First-principles data

β-gallium sesquioxide (space group C2/m), manganese replacing gallium, charge +1, spin 3/2, on the Ga site with 6 O at a mean 2.00 Å, about Cs symmetry, nucleus: O with 2 Ga at 1.87 to 2.00 Å and 1 Mn at 1.88 Å, 1.88 Å from the atom with the most spin, mean of 2 alike by r2SCAN on HSE06 geometries -> electric quadrupole interaction constant eQV_zz/h of O-17 5.61 MHz, N↑ − N↓ in the atom's Voronoi cell 0.034 electrons
InGaZnO4 (indium gallium zinc oxide) (space group P2/m), oxygen–zinc divacancy (V_O–V_Zn), Ga and Zn ordered in rows, charge +1, spin 1/2, on the O site with 2 Ga and 2 Zn at a mean 1.99 Å, about C1 symmetry, nucleus: O with 3 In at 2.21 to 2.22 Å, with the most spin by r2SCAN on HSE06 geometries -> electric quadrupole interaction constant eQV_zz/h of O-17 -9.20 MHz, N↑ − N↓ in the atom's Voronoi cell 0.620 electrons
α-aluminum(III) oxide (space group R-3c), hydrogen–hydrogen defect pair (H_i–H_i), charge +1, spin 1/2, about C1 symmetry, nucleus: O with 4 Al at 1.87 to 2.01 Å and 1 H at 1.94 Å, 1.94 Å from the atom with the most spin by r2SCAN on HSE06 geometries (remark: this charge is never the stable one) -> electric quadrupole interaction constant eQV_zz/h of O-17 2.08 MHz, N↑ − N↓ in the atom's Voronoi cell 0.057 electrons
rutile (titanium(IV) oxide), iron replacing titanium, charge +1, spin 3/2, about C2v symmetry, nucleus: O with 3 Ti at 1.92 to 2.03 Å, 3.54 Å from the atom with the most spin, mean of 2 alike by DD-PBE0 on HSE06 geometries (remark: this charge is never the stable one; the ground state is unsure; the sign means little, as η is near 1) -> electric quadrupole interaction constant eQV_zz/h of O-17 -1.46 MHz
quartz (silicon(IV) oxide) (space group P3221), boron–phosphorus defect pair (B_Si–P_Si), charge -1, spin 1/2, about C1 symmetry, nucleus: O with 1 B at 1.49 Å and 1 P at 1.60 Å, 1.6 Å from the atom with the most spin by r2SCAN on HSE06 geometries (remark: this charge is never the stable one) -> electric quadrupole interaction constant eQV_zz/h of O-17 -6.52 MHz, N↑ − N↓ in the atom's Voronoi cell 0.189 electrons
monoclinic HfO2 (space group P21/c), In on Hf's site, charge +1, spin 1, about C1 symmetry, nucleus: O with 2 Hf at 2.14 to 2.29 Å and 1 In at 2.21 Å, with the most spin by r2SCAN on HSE06 geometries (remark: a lower, rearranged state exists) -> electric quadrupole interaction constant eQV_zz/h of O-17 -11.0 MHz, N↑ − N↓ in the atom's Voronoi cell 0.701 electrons
m-zirconium(IV) oxide, copper replacing zirconium, charge +2, spin 3/2, about C1 symmetry, nucleus: O with 3 Zr at 2.09 to 2.16 Å, 3.93 Å from the atom with the most spin by DD-PBE0 on HSE06 geometries (remark: a lower, rearranged state exists; the ground state is unsure; the sign means little, as η is near 1) -> electric quadrupole interaction constant eQV_zz/h of O-17 -1.26 MHz
ordered Hf0.5Zr0.5O2 (space group Pc), lanthanum replacing zirconium, polar orthorhombic phase, Hf and Zr in alternate (001) planes, charge +1, spin 1, about C1 symmetry, nucleus: O with 1 O at 2.08 Å, 1 Hf at 2.09 Å, 1 Zr at 2.13 Å and 1 La at 2.31 Å, 5.24 Å from the atom with the most spin by r2SCAN on HSE06 geometries (remark: a lower, rearranged state exists; the defect's images may have set the spin's place) -> electric quadrupole interaction constant eQV_zz/h of O-17 -8.10 MHz, N↑ − N↓ in the atom's Voronoi cell 0.497 electrons
bixbyite In2O3 (space group Ia-3), Si on In's site next to interstitial O, charge +2, spin 1/2, on the In site with 6 O at a mean 2.19 Å, about C1 symmetry, nucleus: O with 1 Si at 1.77 Å and 2 In at 2.21 to 2.25 Å, 2.36 Å from the atom with the most spin by PBEsol on HSE06 geometries (remark: the sign means little, as η is near 1) -> electric quadrupole interaction constant eQV_zz/h of O-17 -2.72 MHz
β-trisilicon tetranitride, carbon–oxygen defect pair (C_N–O_i), charge +2, spin 1/2, on the N site with 3 Si at a mean 1.73 Å, about C1 symmetry, nucleus: O with 1 C at 1.38 Å and 2 Si at 1.78 to 1.81 Å, part of the defect, 1.38 Å from the atom with the most spin by r2SCAN on HSE06 geometries -> electric quadrupole interaction constant eQV_zz/h of O-17 9.13 MHz, N↑ − N↓ in the atom's Voronoi cell 0.048 electrons
B4 zinc monoxide, copper replacing zinc, charge +1, spin 1, about C1 symmetry, nucleus: O with 1 Cu at 1.91 Å and 3 Zn at 1.99 to 2.02 Å, 1.91 Å from the atom with the most spin by PBEsol on HSE06 geometries (remark: the sign means little, as η is near 1) -> electric quadrupole interaction constant eQV_zz/h of O-17 -1.03 MHz
hexagonal lanthanum sesquioxide (space group P-3m1), nitrogen–vacancy defect pair (N_O–V_La), charge +1, spin 1/2, on the O site with 4 La at a mean 2.39 Å, about C1 symmetry, nucleus: O with 1 N at 1.36 Å and 3 La at 2.59 to 2.67 Å, 1.36 Å from the atom with the most spin by r2SCAN on HSE06 geometries -> electric quadrupole interaction constant eQV_zz/h of O-17 -11.3 MHz, N↑ − N↓ in the atom's Voronoi cell 0.165 electrons
wurtzite aluminium nitride, oxygen–vacancy defect pair (O_N–V_N), charge -1, spin 1/2, about Cs symmetry, nucleus: O with 3 Al at 1.81 to 1.89 Å, part of the defect, 2.54 Å from the atom with the most spin by r2SCAN on HSE06 geometries -> electric quadrupole interaction constant eQV_zz/h of O-17 2.59 MHz, N↑ − N↓ in the atom's Voronoi cell 0.017 electrons